formula  symmetry  system  functional  remark  result
C2 dissociation (C2* → 2 C*) on the mixed Al/Sc termination of Al3Sc(111)  -  -  optB88-vdW//rev-vdW-DF2  not checked against measurements; the surface itself rearranges; an adsorbed atom has sunk below the surface  reaction energy (each species adsorbed separately) -0.56 eV
beta-Si3N4  P63/m  Rh on Si's site, net spin 1 μB at charge -4 and 0 μB at charge -5  hybrid DFT (HSE06)  an unsure charge correction; such barriers missed their lab check, and real ones can be far lower  classical capture barrier from the configuration-coordinate curves (electron capture at charge -4) 0.16 eV; Marcus capture barrier (electron capture at charge -4) 0.15 eV
dissociative electron attachment to gas-phase Nb(O)H2 yielding Nb(O)H⁻ + H  -  -  CCSD(T)//ωB97X-D3(BJ)  not checked against measurements; some of this molecule's thresholds have a large triples correction; a ground state's spin is unsure  thermochemical threshold energy at 0 K 1.82 eV
non-defective Si–O linkage near the a-SiO2/a-InGaZnO4 heterointerface (model 2)  -  2.1 Å into the amorphous SiO2 from interface 1, total charge 0, reaction: Si-O + NH3 → Si-NH2 + H-O  RPBE  one path at one site in one model; may include a change elsewhere in the stack; not checked against measurements  energy of the initial state relative to the neutral site alone and NH3 in the gas 0.73 eV; energy of the transition state relative to the neutral site alone and NH3 in the gas 2.53 eV; energy of the final state relative to the neutral site alone and NH3 in the gas 1.30 eV
fluorinated monoclinic HfO2(001), with 7.6 bridging F per nm²  -  -  PBEsol ΔSCF on r2SCAN+rVV10 geometries  its lab check passed, but had no case like this; one of several forms of this termination; the surface is metastable, as it has a lower form  core-level O 1s binding energy (interior line, about 5 Å deep, from the vacuum level, calibrated to one measured line) 536.52 eV
Th at the Σ5 (001) twist boundary in face-centred cubic Ir  -  on the most open Ir site of the GB, 1 solute/0.74 nm²  DFT (r2SCAN)  this method missed its lab check  segregation energy from a substitutional site in bulk Ir (negative if bound) -2.19 eV
clean NiAl(110) surface  -  F atom (bonded to C) of intact adsorbed CF, at a coverage of 1.08/nm²  r2SCAN ΔSCF on r2SCAN+rVV10 geometries  not checked against measurements; at best metastable, as a reacted form is lower  core-level F 1s binding-energy shift (relative to F bonded to H in gaseous HF, after adding the adsorbate-free surface's work function) -4.64 eV; initial-state part of the F 1s shift (relative to F bonded to H in gaseous HF, after adding the adsorbate-free surface's work function) 0.67 eV; final-state (screening) part of the F 1s shift (relative to F bonded to H in gaseous HF, after adding the adsorbate-free surface's work function) -5.31 eV
Nb(110)/wz-AlN(0001)/Nb(110) heterostructure under short-circuit conditions  -  MFM stack with abrupt interfaces, single-domain FE of 8 cation layers, BCC niobium strained to the FE lattice  RPBE on r2SCAN+rVV10 geometries  the same calculation in r2SCAN+rVV10 missed its lab check; includes any change in the interface's bonding  change in the electron barrier on polarization switching (pointing away from the electrode minus toward it) -0.49 eV
reaction Co(CH2CHCH2)* → Co* + CH2CHCH2* on Si-terminated CoSi2(111) precovered with 16.1 Si per nm²  -  surface cell area 1.12 nm²  optB88-vdW//rev-vdW-DF2  the same calculation in rev-vdW-DF2 missed its lab check on clean surfaces' barriers  activation barrier from the adsorbed reactant 0.89 eV; reverse activation barrier from the separately adsorbed products 0.55 eV; energy of the transition state less that on the clean surface, both relative to the gas 0.49 eV
unsupported 12-cation-layer Hf0.5Zr0.5O2 (001) slab cleaved from the monoclinic P21/c phase  -  bare, with alternating planes of hafnium and zirconium  r2SCAN+rVV10  the same calculation in HSE06 missed its lab check; the k-mesh can miss a band edge  ionisation energy (from the bulk band edge, face with the higher vacuum level) 7.81 eV; ionisation energy (from the bulk band edge, face with the lower vacuum level) 7.52 eV
tetragonal (P42/nmc) phase of HfO2 with cation-site La on 12.5% of cation sites and anion-site F on 6.25% of anion sites  -  σ = 0, single SQS configuration, Hf28La4O60F4  DFT-PBEsol  the same calculation in r2SCAN+rVV10 missed its lab check; the tetragonal cell is distorted, and is tetragonal only on average  energy relative to the polar Pca21 phase 12.0 meV per formula unit
gaseous IrS3⁻  -  triplet, anion of: iridium trisulfide  ωB97M-V//ωB97X-D3(BJ)  the singlet is spin-contaminated, so the true gap is probably about twice this  electronic energy of the singlet relative to the triplet 0.31 eV
Co at the (21-31) twin boundary in hcp Ru  -  on the most open Ru site of the GB, 1 solute/0.93 nm²  DFT (r2SCAN)  this method missed its lab check  segregation energy from a substitutional site in bulk Ru (negative if bound) -0.19 eV
a-SiO2 (4.1 OH/nm²)  -  reaction O-H* + MoCl5 → O-MoCl4* + HCl at a full inhibitor layer of butylphosphonic acid (bound by BuPO3H2 + OH* → PC4H10O3* + H2O; 3.4 per nm²), less one molecule per cell,, supercell area 1.45 nm², p_gas = 10 Pa  transition-state theory on HSE06-D3(BJ)//r2SCAN+rVV10  not checked against measurements; from a constrained structure, not a true saddle; one patch of a glass that a learned potential made; the slab has a lower form; with estimated vibrations  log10 of the rate constant of the reaction from the adsorbed state in s⁻¹ (400 °C) -2.4
an extra Na atom in amorphous Zr2Al2O7  -  charge +1, mean over cells' lowest sites  DFT (r2SCAN)  this method missed its lab check; a learned potential made the glass  distance from Na to its nearest atom 2.12 Å
wurtzite zinc(II) oxide  -  C_O center  DFT (r2SCAN)  -  distance from the C atom to its nearest neighbour, Zn (charge 0) 1.97 Å; displacement of the C atom from the lattice site (charge 0) 0.04 Å; distance from the C atom to its nearest neighbour, Zn (charge -1) 1.94 Å; displacement of the C atom from the lattice site (charge -1) 0.03 Å
PbTi2C MAX phase  -  r2SCAN-relaxed structure  LAK  -  mean Fermi velocity 5.32 ×10⁵ m/s
gas-phase dissociative ionization e⁻ + LaH(NHMe)2 → La(NHMe)2 + H⁺ + 2 e⁻  -  -  B2GP-PLYP-D3(BJ)//ωB97X-D3(BJ)  not checked against measurements  thermochemical threshold energy at 0 K 16.36 eV
AlN  F-43m  shifted antiphase boundary on (110), after sliding sideways from the ideal structure  DFT (r2SCAN)  not checked against measurements  fault energy 1139 mJ/m²
a free-standing (100) film of 8 cation layers cut from anatase (I41/amd) TiO2  -  2×1 cell, with 7 H2O taken up on each face per 72 Å² cell  r2SCAN+rVV10  not checked against measurements  mean cation Bader charge in cation layer 1 (counted from the surface, mean of both faces) 2.35 e; mean cation Bader charge in cation layer 2 (counted from the surface, mean of both faces) 2.36 e; mean cation Bader charge in cation layer 3 (counted from the surface, mean of both faces) 2.36 e; mean cation Bader charge in cation layer 4 (counted from the surface, mean of both faces) 2.36 e
two-atom system of uncharged He and W in free space  -  pair potential normalized to the Coulomb repulsion of the bare nuclei, lowest electronic state obtained  scalar-relativistic r2SCAN  not checked against measurements  screening function (0.1 Å apart) 0.429; screening function (0.125 Å apart) 0.367; screening function (0.15 Å apart) 0.315; screening function (0.2 Å apart) 0.233; screening function (0.25 Å apart) 0.177; screening function (0.3 Å apart) 0.138
Si(100)-(2×1), with one H on each dimer atom  -  band of the Si-H stretch of SiH bonded to three Si (2 modes per cell) at the reacting site after the step Si-H* + Si(nPr)Cl3 → Si-Si(nPr)Cl2* + HCl, 1.2 nm² cell  DFT-PBEsol  not checked against measurements; the product may have lower forms; rough, from few k-points  infrared intensity (per cell, summed over both in-plane directions) 33 km/mol
Pd2Si  P-62m  free-standing 0.55 nm thick (0001) film, 3 atomic layers, both faces Pd/Si-terminated and cut 1.75 Å above the next Pd/Si layer  DFT (r2SCAN)  -  relaxed interlayer spacing (layers 1 and 2 from the top) 1.653 Å; relaxed interlayer spacing (layers 2 and 3 from the top) 1.653 Å
the gas-phase dissociative electron attachment e⁻ + Mo(NH2) → Mo⁻ + NH2  -  -  B2GP-PLYP-D3(BJ)//ωB97X-D3(BJ)  not checked against measurements; a structure keeps a stray imaginary mode  thermochemical threshold energy at 0 K 2.20 eV
fivefold-coordinated site on the α-AlF3 (01-12) surface  -  reaction Al* + 3 F* + TMEDA(g) → Al vacancy + AlF3(TMEDA)(g) (TMEDA = tetramethylethylenediamine) at a top Al atom (originally bonded to 5 F), 1.92 nm² surface cell  RPBE//r2SCAN+rVV10  not checked against measurements  overall reaction energy per atom removed 1.91 eV
bare W(110)  -  reaction Hf(NO3)4 → HfN4O12* (with its ring open) at a full inhibitor layer of aniline (bound by aniline → C6H6N* + ½ H2; 2.0 per nm²), 1.48 nm² cell  r2SCAN+rVV10  not checked against measurements; other bonds change too  reaction energy (from the separated reactants to the adsorbed products) -10.34 eV
a-In–Ga–Zn–O with cation ratio In:Ga:Zn = 1:3:2  -  O atom (bonded to 2 Ga and 1 Zn; 3.44 Å from the defect) at interstitial H (charge -1; as H on metal; nearest metals Ga at 1.5 Å, Zn at 2.6 Å, Ga at 3.0 Å, Ga at 3.0 Å and Ga at 3.1 Å)  LAK on r2SCAN geometries  such values missed their lab check; a learned potential made the glass; usually not the lowest form at this charge  quadrupole coupling C_Q of ¹⁷O 4.68 MHz
2H-tungsten diselenide  P6_3/mmc, no. 194  Ta_W center, each chemical potential set to the energy per atom of the pure element  rev-vdW-DF2 with HSE06 band edges  not checked against measurements  formation energy with Fermi level in mid gap -1.17 eV; most stable charge with Fermi level in mid gap -1 e
*BBB → *B2 + *B on the Al/Co-terminated CoAl(110) facet  -  -  optB88-vdW//rev-vdW-DF2  the same calculation in rev-vdW-DF2 missed its lab check; the saddle has no imaginary mode on a rigid slab  activation barrier from the adsorbed reactant 1.18 eV
gas-phase dissociation Ru(EtCp)(CO) → Ru(EtCp) + CO  -  -  PBE0-D3(BJ)//ωB97X-D3(BJ)  not checked against measurements  bond dissociation energy at 0 K 2.56 eV
SiF3(ads) → SiF2(ads) + F(ads) on Si-terminated Mo3Si(110)  -  -  optB88-vdW//rev-vdW-DF2  the same calculation in rev-vdW-DF2 missed its lab check  activation barrier from the adsorbed reactant 0.48 eV
alpha-gallium(III) nitride  -  Cu_Ga center, M_tot = 3 μ_B at q = +1, M_tot = 2 μ_B at q = 0  DD-r2SCAN  -  mass-weighted displacement ΔQ between the charge states (+1/0) 1.18 amu^½ Å; largest displacement of an atom between the charge states (+1/0) 0.07 Å